DFT results

| Compound | Symmetry | Functional | Remark | Static permittivity |
|---|---|---|---|---|
| GeTiO4 | Cmmm | DFT-PBE | doubtful | 149.0 |
| trigonal ordered GaP₀.₅As₀.₅ | #156 | DFT-PBE | doubtful | 14.3 |